Formula, Method, Remark, Result
La0.6Al0.33Sc0.07O0.704N0.531 glass, r2SCAN with HSE06's shift, a learned potential made the glass, theoretical Tauc band gap 3.122 eV; refractive index (633 nm) 2.264
amorphous Si40Al25Ge22B13 oxide, r2SCAN with HSE06's shift, a learned potential made the glass, theoretical Tauc band gap 5.394 eV; refractive index (633 nm) 1.546
32.6Al2O3–22.5B2O3–45SiO2 glass (mol%), r2SCAN with HSE06's shift, a learned potential made the glass, theoretical Tauc band gap 6.662 eV; refractive index (633 nm) 1.548
60ZrO2–28.9TiO2–11.1Al2O3 glass (mol%), r2SCAN with HSE06's shift, a learned potential made the glass, theoretical Tauc band gap 4.395 eV; refractive index (633 nm) 2.171
73SnO2–20ZnO–7WO3 glass (mol%), r2SCAN with HSE06's shift, a learned potential made the glass, theoretical Tauc band gap 2.804 eV; refractive index (633 nm) 2.075
89.7SiO2-7.2GeO2-3.1Al2O3 glass (mol%), r2SCAN with HSE06's shift, a learned potential made the glass, theoretical Tauc band gap 6.710 eV; refractive index (633 nm) 1.455
amorphous Al54Hf46 oxynitride with 14% N, r2SCAN with HSE06's shift, a learned potential made the glass, theoretical Tauc band gap 4.535 eV; refractive index (633 nm) 1.992
Sb31As19Se50 glass, r2SCAN with HSE06's shift, "a learned potential made the glass; this method failed a lab check: Tauc gap, between like materials", theoretical Tauc band gap 1.108 eV
Zr0.69Hf0.25La0.06O1.408N0.374 glass, r2SCAN with HSE06's shift, a learned potential made the glass, theoretical Tauc band gap 3.642 eV; refractive index (633 nm) 2.319
81SnO2–19Ga2O3 glass (mol%), r2SCAN with HSE06's shift, a learned potential made the glass, theoretical Tauc band gap 2.461 eV; refractive index (633 nm) 2.020
67HfO2–24SrO–9ZrO2 glass (mol%), r2SCAN with HSE06's shift, a learned potential made the glass, theoretical Tauc band gap 5.534 eV; refractive index (633 nm) 1.988
amorphous Ta90Nb10 oxide, r2SCAN with HSE06's shift, a learned potential made the glass, theoretical Tauc band gap 4.513 eV; refractive index (633 nm) 2.101
67.5HfO2–20.5Ta2O5–12BaO glass (mol%), r2SCAN with HSE06's shift, a learned potential made the glass, theoretical Tauc band gap 4.874 eV; refractive index (633 nm) 2.072
amorphous Si83Zr12La5 oxide, r2SCAN with HSE06's shift, a learned potential made the glass, theoretical Tauc band gap 5.972 eV; refractive index (633 nm) 1.566
Si27Ge18Te50Se5 glass, r2SCAN with HSE06's shift, "a learned potential made the glass; this method failed a lab check: Tauc gap, between like materials", theoretical Tauc band gap 0.919 eV
amorphous Ti30Si26Ta25Nb19 oxide, r2SCAN with HSE06's shift, a learned potential made the glass, theoretical Tauc band gap 4.361 eV; refractive index (633 nm) 1.982